At the hybrid DFT (HSE06) level, B on Al's site next to Y on Al's site in wurtzite AlN (P63mc) (charge -1, spin 1/2, about Cs symmetry, nucleus: N with 4 Al at 1.85 to 1.89 Å, 2.98 Å from the atom with the most spin) shows a spin-up minus spin-down p occupation in the atom's PAW sphere of 0.022 electrons. According to hybrid DFT (HSE06), Mn on B's site in BN (F-43m) (charge +2, spin 1, about Td symmetry, nucleus: N with 3 B at 1.58 Å and 1 Mn at 1.73 Å, 1.73 Å from the atom with the most spin, mean of 4 alike) has a spin-up minus spin-down p occupation in the atom's PAW sphere of -0.066 electrons. According to hybrid DFT (HSE06), Tc incorporated on the Zn sublattice in ZnO (charge +2, spin 1/2, about Cs symmetry, nucleus: O with 1 Tc at 1.84 Å and 3 Zn at 2.08 to 2.19 Å, 1.84 Å from the atom with the most spin) (remark: the ground state is unsure) has a spin-up minus spin-down p occupation in the atom's PAW sphere of 0.056 electrons. According to hybrid DFT (HSE06), the complex formed by substitutional O and substitutional Mg (O_{C}–Mg_{C}) in cubic diamond (C) (charge 0, spin 1, about Cs symmetry, nucleus: O with 2 C at 1.42 Å and 1 Mg at 1.73 Å, part of the defect, 2.08 Å from the atom with the most spin) (remark: the ground state is unsure) has a spin-up minus spin-down p occupation in the atom's PAW sphere of 0.066 electrons. At the hybrid DFT (HSE06) level, an yttrium–oxygen divacancy (V_{Y}–V_{O}) in C-type Y₂O₃ (charge -2, spin 1/2, on the Y site with 6 O at a mean 2.28 Å, about C1 symmetry, nucleus: O with 4 Y at 2.28 to 2.30 Å, 4.58 Å from the atom with the most spin) shows a spin-up minus spin-down p occupation in the atom's PAW sphere of 0.007 electrons. At the hybrid DFT (HSE06) level, Ru at the Zr position (Ru_{Zr}) in m-ZrO₂ (charge +1, spin 3/2, about C1 symmetry, nucleus: O with 1 Ru at 1.93 Å and 2 Zr at 2.12 Å, 1.93 Å from the atom with the most spin) shows a spin-up minus spin-down p occupation in the atom's PAW sphere of 0.063 electrons. At the hybrid DFT (HSE06) level, Cr at the Hf position (Cr_{Hf}) in Hf1 O4 Zr1 (Pc, No. 7) (polar orthorhombic phase, Hf and Zr in alternate (001) planes, charge -2, spin 2, about C1 symmetry, nucleus: O with 1 Hf at 2.04 Å and 2 Zr at 2.04 to 2.14 Å, 2.66 Å from the atom with the most spin) shows a spin-up minus spin-down p occupation in the atom's PAW sphere of 0.007 electrons. At the hybrid DFT (HSE06) level, Cr on Al's site in alpha-Al2O3 (R-3c) (charge -1, spin 2, about C1 symmetry, nucleus: O with 3 Al at 1.80 to 1.91 Å and 1 Cr at 2.02 Å, 2.02 Å from the atom with the most spin) shows a spin-up minus spin-down p occupation in the atom's PAW sphere of 0.016 electrons.